Simulation summary

| Compound | Symmetry | System | Method | Remark | Highest Γ-point phonon frequency [cm⁻¹] |
|---|---|---|---|---|---|
| HfAg5 | P4/mmm | - | GGA-PBEsol | without LO-TO splitting | 174 |
| Al4C2SSe | I-4, no. 82 | - | r²SCAN | without LO-TO splitting | 760 |
| GaAl3P2Sb2 | R3m | - | SevenNet-0 (machine-learned potential) | without LO-TO splitting | 419 |
| Sc2Ti4O11 | C2/m, no. 12 | - | GGA-PBEsol | without LO-TO splitting | 923 |
| LiAgO | F-43m, no. 216 | - | GGA-PBEsol | without LO-TO splitting | 262 |
| NiAl5 | P-3m1, no. 164 | - | r²SCAN | without LO-TO splitting | 348 |
| Zr6WPt | I4/mmm | at 1.5 GPa | PET-OMAD-S (machine-learned potential) | without LO-TO splitting | 194 |
| CaYZn | I4mm, no. 107 | - | SevenNet-l3i5 (machine-learned potential) | without LO-TO splitting | 139 |
| SrMoS4 | I41/a | - | r²SCAN | without LO-TO splitting | 492 |
| La2Zn2AsSbO2 | P4mm | +1.6% biaxial strain in the (001) plane | GAM | without LO-TO splitting | 355 |
| AuInTe2 | P1, no. 1 | - | GGA-PBEsol | without LO-TO splitting | 182 |
| LaCr2Si2C | P4/mmm | -0.5% uniaxial strain along [001] | GGA-PBEsol | without LO-TO splitting | 547 |